r2SCAN meta-GGA gives Ca2Al5 (space group C2/m) a K_0 of 56 GPa.

r2SCAN+rVV10 gives NaNbO(SeO3)2 (space group Cmc2_1) a K_0 of 40 GPa.

r2SCAN meta-GGA gives monoclinic zirconia (space group P2_1/c) a K_0 of 189 GPa. Experiment gives ZrO2 (P21/c) a bulk modulus of 210 GPa (ZrO2 type, 7-coordinated).

r2SCAN+rVV10 gives BaSr3Zr4Se12 (space group Pm) a K_0 of 52 GPa.

r2SCAN meta-GGA predicts that TbCoSn2 (space group P-1) has a K_0 of 80 GPa.

r2SCAN+rVV10 gives ReNClF5 (space group P2_1/m) a K_0 of 16 GPa.

r2SCAN meta-GGA gives RbLi6BiO6 (space group R-3m) a K_0 of 89 GPa.

r2SCAN meta-GGA gives Fe2Rh5Ir (space group I4/mmm) a K_0 of 255 GPa.